## Ni (Fm-3m), (111) surface, 16.0 Å film
DFT-PBE results
N(E) within ~0.2 eV of EF: 1.677 states/eV per atom
spin polarisation near the Fermi level: -80.02 %
highest spin moment of any atom: 0.724 μB

## Ta2HfSi6(001) surface (C222), d_slab = 13.3 Å
DFT-PBEsol results
N(E) within ~0.2 eV of EF: 0.441 states/eV per atom

## D022 niobium trialuminide(100) surface (I4/mmm), d_slab = 5.7 Å
optB88-vdW results
N(E) within ~0.2 eV of EF: 0.694 states/eV per atom

## epsilon-tantalum mononitride(10-10) surface (P-62m), d_slab = 7.5 Å
DFT-PBE results
N(E) within ~0.2 eV of EF: 0.372 states/eV per atom

## rock-salt LaAs (Fm-3m), (110) surface, 19.7 Å film
PW91 results
N(E) within ~0.2 eV of EF: 0.217 states/eV per atom

## LiLu2Pt (Fm-3m)
DFT (r2SCAN) results
N(E) within ~0.2 eV of EF: 0.701 states/eV per atom
mean Fermi velocity ⟨vF⟩: 3.173 10⁵ m/s

## TiZrC2 (P4/mmm), (110) surface, 15.9 Å film
PW91 results
N(E) within ~0.2 eV of EF: 0.164 states/eV per atom

## Ag (Fm-3m)
DFT (LDA) results
N(E) within ~0.2 eV of EF: 0.273 states/eV per atom
mean Fermi velocity ⟨vF⟩: 14.02 10⁵ m/s

## PdTa2S4Se2 (C2/m), atomically thin sheet, 1 monolayer
DFT (LDA) results
remark: doubtful: the average over energy may be far from the value at the Fermi level itself, and can even change the other way
N(E) within ~0.2 eV of EF: 0.143 states/eV per atom

## face-centered cubic ruthenium metal(111) surface, d_slab = 19.6 Å
DFT-PBEsol results
N(E) within ~0.2 eV of EF: 1.193 states/eV per atom

## Zr2N(001) surface (P4_2/mnm), d_slab = 4.9 Å
DFT-PBEsol results
N(E) within ~0.2 eV of EF: 0.979 states/eV per atom

## CuSnO2(100) surface (I4mm), d_slab = 5.8 Å
DFT-PBEsol results
remark: doubtful
N(E) within ~0.2 eV of EF: 0.301 states/eV per atom

## TaMo4, (0001)-cut slab, ~14 Å thick ({111} of the parent cubic lattice), outermost Mo replaced by Re
DFT (r2SCAN) results
remark: doubtful
N(E) within ~0.2 eV of EF: 0.650 states/eV per atom

## titanium monosilicide(010) surface (Cmmm), d_slab = 16.5 Å
PW91 results
N(E) within ~0.2 eV of EF: 0.637 states/eV per atom

## hexagonal close-packed lutetium(0001) surface, d_slab = 21.9 Å
DFT (r2SCAN) results
N(E) within ~0.2 eV of EF: 1.973 states/eV per atom

## TiNiSi2(100) surface (Pmn2_1), d_slab = 9.5 Å
revPBE results
N(E) within ~0.2 eV of EF: 0.484 states/eV per atom